| Formula | Symmetry | Theory | Result |
|---|---|---|---|
| Y₂NiZn | P4/mmm, tetragonal | MACE-MPA-0 (machine-learned potential) | elastic stiffness c44 28.07 GPa; Poisson's ratio (Voigt–Reuss–Hill average) 0.315; aggregate compressional wave velocity V_P 4.187 km s⁻¹; transverse sound velocity v_t of the polycrystalline aggregate 2.177 km s⁻¹; θ_D from the mean sound velocity 262.4 K |
| Sc3Se2S2 | C2/m | MS-PBEl | electronic density of states near the Fermi level (within about 0.2 eV) 0.284 states/eV per atom |